Simulation summary

Calculations on the reaction tBuCOOH → O2CtBu* + H* (by O-H scission, opening one of the surface's Si-O bonds; tBuCOOH = pivalic acid) on amorphous SiO2 with 4.1 OH per nm² (1.45 nm² cell) with rev-vdW-DF2//r2SCAN+rVV10 (remark: not checked against measurements; one patch of a glass that a learned potential made; the slab has a lower form) yield a reaction energy with the products still adsorbed and the surface annealed, referenced to the separated reactants of -0.44 eV. Calculations on the reaction MoO2Cl2 → MoO2Cl* + Cl* at a full inhibitor layer of trimethoxy(propyl)silane (bound by Si(nPr)(OMe)3 → SiC5H13O2* + CH2O* + ½ H2; 2.0 per nm²), less one molecule per cell, on Mo(110) (clean surface) (surface cell area 1.54 nm²) with r2SCAN+rVV10 (remark: not checked against measurements; an unconfirmed saddle) yield a transition-state level, with the zero of energy at the separated reactants of -5.15 eV and an E$_{a}$ from the adsorbed state of 0.26 eV. Calculations on a freestanding HfO$_{2}$ membrane with (011) faces and 8 cation layers, derived from the polar oIII polymorph (Pca2_1) (polarized along c, with OH⁻ and H⁺ bound to the positive and negative surfaces respectively, each at a coverage of 2 per 37 Å²) with HSE06 on r2SCAN+rVV10 geometries (remark: not checked against measurements; it may have no barrier to the lower form; sensitive to the arrangement of H; only metastable; the k-mesh can miss a band edge) yield an ionization potential (IP) on the positive-polarization side of 6.71 eV, an ionisation energy at the polarisation's negative face of 5.96 eV, an electron affinity (positive polarization face) of 1.87 eV, an electron affinity of the negative polar surface of 1.12 eV and a computed band gap (counting any surface states) of 4.84 eV. Calculations on atomic oxygen adsorbed as a layer on Si-terminated tetragonal WSi$_{2}$(112) (supercell area of 1.24 nm²) with rev-vdW-DF2 (remark: not checked against measurements; the surface itself rearranges; at best metastable in rev-vdW-DF2; may be far too high, as forms that rebuild the surface were set aside) yield an E$_{form}$ per adsorbate (mean, 19.3 nm⁻², O$_{2}$(g) reference) of -3.22 eV. With r²SCAN, we obtain for the Fe–H complex (Fe$_{i}$–H$_{i}$) in Si (charge +2, Cs symmetry, atom: the defect's H, with 2 Si as neighbours) (remark: further local modes may be missing) a highest single-atom vibrational wavenumber with all other atoms frozen of 2004 cm⁻¹, a single-atom vibrational frequency along the axis of intermediate stiffness with all other atoms frozen of 458 cm⁻¹ and a lowest vibrational wavenumber from the single-atom partial Hessian (all other atoms frozen) of 340 cm⁻¹. Calculations on an In atom (neighbours O at 2.08, 2.09, 2.11, 2.24 and 2.28 Å; nearest metal Zn at 3.07 Å; 4.08 Å from the defect) at interstitial H (charge 0; as H on metal; nearest metals Zn at 1.6 Å, Zn at 2.1 Å, Zn at 2.8 Å, Zn at 3.2 Å and In at 3.3 Å) in In-Ga-Zn oxide (amorphous, 1:1:2 metal atomic ratio) with r²SCAN (remark: a learned potential made the glass; the structure isn't a minimum in HSE06; this form is never the stable one in HSE06) yield a site-projected s spin magnetisation (PAW sphere) of -0.001 electrons, a p-orbital spin population in the atom's PAW sphere of 0.000 electrons and a local d spin magnetization in the PAW sphere of 0.001 electrons. Calculations on a Cl atom (bonded to In; accepting an H bond from O; one of 2 alike) of intact adsorbed InCl3 on a-InGaZnO$_{4}$ with OH coverage of 6.9 nm⁻² (surface coverage 0.86 nm⁻²) with HSE06 ΔSCF on r2SCAN+rVV10 geometries (remark: not checked against measurements; one small patch, and a learned potential made the glass; the surface is metastable, as it has a lower form; partly dissociated, with a bond stretched by over 18%; a bond of the surface opens) yield a ΔE$_{B}$(Cl 2p3/2) relative to In-bonded Cl in InCl$_{3}$ gas of -2.26 eV. Calculations on initially bare Ru(0001), after adsorbing 15.9 Cl per nm² (0.76 nm² cell) with r2SCAN+rVV10 (remark: a rebuilt layer, which a real surface needn't reach) yield a ⟨q$_{Bader}$⟩ before modification, surface Ru sites taking up 2 added Cl of -0.06 e, a mean net atomic charge (Bader) after modification, surface Ru with 2 added Cl neighbours of 0.29 e, a mean d(Ru–Ru) of intact back bonds, pre-modification, surface Ru receiving 2 added Cl of 2.654 Å and a d$_{bb}$(Ru–Ru), mean over intact back bonds, after modification, surface Ru bonded to 2 added Cl of 2.650 Å. With r2SCAN+rVV10, we obtain for Mg and Ti co-doped wurtzite GaN (8.33% and 8.33% of cation sites, respectively) (film orientation (0001), +2% biaxial strain, Ga$_{40}$Mg$_{4}$Ti$_{4}$N$_{48}$ simulation cell, one quasi-random structure) an average AIM (Bader) charge of Ga of 1.65 e, an average AIM (Bader) charge of Mg of 1.70 e, an average AIM (Bader) charge of Ti of 2.05 e and an average AIM (Bader) charge of N of -1.69 e. With r2SCAN+rVV10, we obtain for t-ZrO$_{2}$:Al (P42/nmc) with 6.25% Al on the cation sublattice and 1.56% charge-compensating V_O on the O sublattice (epitaxial constraint: polar phase (001), biaxial strain -3%, orientation of lowest energy for this phase, 1 SQS, Zr$_{30}$Al$_{2}$O$_{63}$) a mean Z* of Al of 3.25 e, a mean Z* of Zr of 5.36 e and a mean Z* of O of -2.66 e. With transition-state theory on rev-vdW-DF2//r2SCAN+rVV10, we obtain for trimethoxy(propyl)silane adsorbed on model native oxide of Mo: a-MoO$_{3}$, 4.1 OH nm⁻² (cell footprint 1.46 nm², gas pressure set to 10 Pa) (remark: not checked against measurements; one patch of a glass that a learned potential made) a log₁₀ of the equilibrium fractional surface coverage of the undissociated molecule at 250 °C, reactions excluded of -6.8. Calculations on an O atom (bonded to 4 In; 3.12 Å from the defect) at an O vacancy (charge 0; the missing O was bonded to 1 In, 1 Ga and 1 Zn; nearest metals Zn at 1.5 Å, Ga at 1.7 Å, In at 2.1 Å, Ga at 2.9 Å and Zn at 3.5 Å) in In-Ga-Zn oxide (amorphous, 2:1:1 metal atomic ratio) with r²SCAN (remark: such values missed their lab check; a learned potential made the glass) yield a NQCC C_Q for ¹⁷O of 2.54 MHz and an EFG tensor asymmetry of 0.40.